Computed values

| formula | system | functional | remark | reaction energy for chemisorption from the gas, with reaction at the surface (negative = exothermic) [eV] |
|---|---|---|---|---|
| AlMe3 adsorbed on bare β-Si3N4(0001) | coverage 0.67 per nm², reacted: split into Al (on N) and 3 × CH3 (on Si), 3 Al-C bonds opened | RPBE-D3//r²SCAN+rVV10 | not checked against measurements; counts from the monomer, though the vapour can be largely dimers; the surface is metastable, as it has a lower form; other products may be lower | -7.20 |
| SiMe3(NHSiMe3) adsorbed on bare Ru(0001) | coverage 0.99 per nm², reacted: split into Si2C5H16N (on Ru) and CH3 (on Ru), 1 Si-C bond opened | rev-vdW-DF2 | the same calculation in r2SCAN+rVV10 missed its lab check; other products may be lower | -1.57 |
| adsorbed HF on clean MgO(100) | coverage 0.71 per nm², reacted: split into F (on Mg) and H (on O), 1 F-H bond opened | RPBE-D3//r²SCAN+rVV10 | not checked against measurements | -0.98 |
| ClF3 adsorbed at the bare (0001) face of α-Al2O3 | coverage 0.73 per nm², reacted: split into F2Cl (on Al) and F (on Al), 1 Cl-F bond opened | ωB97M-V//r²SCAN+rVV10 | not checked against measurements; other products may be lower | -3.64 |
| Cl2 on Si(110) terminated by one H atom per surface Si atom | coverage 0.80 per nm², reacted: split into 2 × Cl (on Si), 1 Cl-Cl bond opened | RPBE-D3//r²SCAN+rVV10 | not checked against measurements; other products may be lower | -2.98 |
| adsorbed NF3 on clean TiN(100) | coverage 0.86 per nm², reacted: split into N (on N and Ti) and 3 × F (on Ti), 3 F-N bonds opened | rev-vdW-DF2 | the same calculation in r2SCAN+rVV10 missed its lab check; other products may be lower | -9.73 |
| H2O on aminated monoclinic HfO2(001) bearing 3.8 nm⁻² bridging NH2 and 3.8 nm⁻² bridging OH | coverage 0.95 per nm², reacted: split into OH (on Hf) and H (on N), 1 O-H bond opened | HSE06-D3//r²SCAN+rVV10 | not checked against measurements; the surface is metastable, as it has a lower form; other products may be lower | -1.47 |
| NF3 on (2×1) Si0.5Ge0.5(100) with the dimer dangling bonds saturated by chlorine, one Cl per dimer atom | coverage 0.82 per nm², reacted: split into NF (on Ge and Si), F (on Si) and F (on Ge), 2 F-N bonds opened | RPBE-D3//r²SCAN+rVV10 | not checked against measurements; one random arrangement of the alloy; other products may be lower | -4.02 |
| Si(nPr)Cl3 adsorbed on bare Cu2O(111) | coverage 0.81 per nm², reacted: split into SiC3H7Cl2 (on Cu and O) and Cl (on Cu), 1 Si-Cl bond opened | rev-vdW-DF2//r²SCAN+rVV10 | not checked against measurements; other products may be lower | -2.13 |
| iPrOH adsorbed on bare Ta(110) | coverage 0.81 per nm², reacted: split into C3H7O (on Ta) and H (on Ta), 1 O-H bond opened | r²SCAN+rVV10 | this method missed its lab check; other products may be lower | -3.93 |
| CF2 adsorbed on fluorinated anatase TiO2(101), with 5.2 terminal F and 5.2 bridging F per nm² | coverage 0.86 per nm², reacted: CF3 (with F from the surface, on Ti) | HSE06-D3//r²SCAN+rVV10 | not checked against measurements; other products may be lower | -0.68 |
| HfCp2Me2 adsorbed on Mo(110), with half a layer of O in threefold hollows (2×1) | coverage 0.89 per nm², reacted: split into HfC11H13 (on O) and CH3 (on Mo), 1 Hf-C bond opened | r²SCAN+rVV10 | not checked against measurements; other products may be lower | -2.30 |
| EtSH adsorbed on bare θ-TaN(0001), ending in Ta | coverage 1.12 per nm², reacted: split into C2H5 (on Ta), S (on Ta) and H (on Ta), 1 S-C and 1 S-H bonds opened | r²SCAN+rVV10 | this method missed its lab check; the surface is metastable, as it has a lower form; other products may be lower | -6.80 |
| CF2 on low-cristobalite SiO2(101) with OSiMe3 and OH densities of 2.4 and 2.4 per nm², respectively | coverage 0.61 per nm², reacted: CHF2 (with H from the surface, on C) | rev-vdW-DF2//r²SCAN+rVV10 | not checked against measurements; one of several forms of this termination; other products may be lower | -2.69 |
| SiH3Cl/Ge(100)-p(2×2), clean surface with buckled dimers | coverage 0.78 per nm², reacted: split into SiH3 (on Ge) and Cl (on Ge), 1 Si-Cl bond opened | r²SCAN+rVV10 | this method missed its lab check; other products may be lower | -1.51 |
| acetylacetone (enol) adsorbed on hydroxylated monoclinic ZrO2(-111), with 4.5 bridging OH per nm² | coverage 0.75 per nm², reacted: split into C5H7O2 (on Zr) and H (on O), 1 O-H bond opened | r²SCAN+rVV10 | not checked against measurements; other products may be lower | -1.79 |
| SiMe2Cl2 adsorbed on bare CoSi2(111), ending in a Si-Co-Si trilayer | coverage 0.91 per nm², reacted: split into SiC2H6Cl (on Co) and Cl (on Co and Si), 1 Si-Cl bond opened | rev-vdW-DF2 | not checked against measurements; other products may be lower | -1.00 |
| adsorbed Cl2 on clean Pnma NiSi(010), with b the shortest cell edge | coverage 0.89 per nm², reacted: split into 2 × Cl (on Si), 1 Cl-Cl bond opened | RPBE | not checked against measurements; the thin slab distorts; the surface is metastable, as it has a lower form | -4.24 |
| AlEt3 adsorbed on amorphous InGaZnO4 with 6.9 OH per nm² | coverage 0.86 per nm², reacted: split into AlC4H10 (on O) and C2H5 (on Ga), 1 Al-C bond opened | rev-vdW-DF2//r²SCAN+rVV10 | not checked against measurements; one small patch, and a learned potential made the glass; counts from the monomer, though the vapour can be largely dimers; the surface is metastable, as it has a lower form; other products may be lower | -2.22 |
| MoCl5 on AlN(0001) with 75% of top Al sites capped by NH2 and 25% by NH3 | coverage 1.00 per nm², reacted: split into MoNH2Cl4 (with NH2 from the surface, unbound) and Cl (on Al), 1 Mo-Cl bond opened | rev-vdW-DF2//r²SCAN+rVV10 | not checked against measurements; the slab has an unscreened polarization field; other products may be lower | -1.47 |
| Cl2 adsorbed on hydroxylated hexagonal La2O3(0001), with 10.0 OH per nm² | coverage 0.83 per nm², reacted: split into 2 × Cl (on La), 1 Cl-Cl bond opened | ωB97M-V//r²SCAN+rVV10 | not checked against measurements; one of several forms of this termination; the surface is metastable, as it has a lower form; other products may be lower | -1.95 |
| AlMe2(OiPr) adsorbed on fluorinated β-Ga2O3(010), with 2.9 terminal F and 8.7 bridging F per nm² | coverage 0.73 per nm², reacted: split into AlC4H10O (on F and Ga) and CH3 (on Ga), 1 Al-C bond opened | HSE06-D3//r²SCAN+rVV10 | not checked against measurements; counts from the monomer, though the vapour can be largely dimers; the surface is metastable, as it has a lower form; other products may be lower | -4.10 |
| In(NMe2)3 adsorbed on hydroxylated wurtzite ZnO(10-10), with 3.0 terminal OH, 3.0 bridging OH and 3.0 H2O per nm² | coverage 0.75 per nm², reacted: InC6H20N3O (with H2O from the surface, on O and Zn) | r²SCAN+rVV10 | not checked against measurements; counts from the monomer, though the vapour can be largely dimers; other products may be lower | -2.71 |
| SiH4 on the unhydrogenated diamond(100) (2×1) surface with symmetric C–C dimers | coverage 0.99 per nm², reacted: split into SiH3 (on C) and H (on C), 1 Si-H bond opened | RPBE-D3//r²SCAN+rVV10 | the same calculation in r2SCAN+rVV10 missed its lab check; other products may be lower | -3.65 |
| SiH(NMe2)3 adsorbed on bare rutile SnO2(110) | coverage 0.78 per nm², reacted: split into SiC6H18N3 (on O and Sn) and H (on O), 1 Si-H bond opened | RPBE-D3//r²SCAN+rVV10 | not checked against measurements; electrons probably enter the slab's conduction band, so it's sensitive to the cell and method; depends on the slab's thickness; other products may be lower | -3.98 |
| COS on the bare iridium (111) surface | coverage 0.98 per nm², reacted: split into CO (on Ir) and S (on Ir), 1 S-C bond opened | r²SCAN+rVV10 | this method missed its lab check; other products may be lower | -4.16 |
| TiCl4 on a GaAs(110) slab terminated by one OH per top Ga atom and one H per top As atom | coverage 0.74 per nm², reacted: split into TiOCl3 (with O from the surface, unbound) and Cl (on Ga), 1 Ti-Cl bond opened | HSE06-D3//r²SCAN+rVV10 | not checked against measurements; the surface is metastable, as it has a lower form; other products may be lower | -2.05 |